r²SCAN+rVV10 predicts that the band of the umbrella of CH3 bonded to Si (3 modes per cell) at the reacting site before the step O-SiMe3* + Si2Cl6 → O-Si(SiCl3)Cl2* + SiMe3Cl (earlier: SiMe3(NMe2) binds at O-H and loses NMe2 as HNMe2; SiCl3 = trichlorosilyl) on α-cristobalite SiO2(101) with 4.9 single silanols per nm² (1.6 nm² cell) (remark: such values missed their lab check in r2SCAN+rVV10) has a lowest harmonic frequency in the band of 1268 cm^-1 and a position of the band's highest-lying mode in the harmonic approximation of 1279 cm^-1.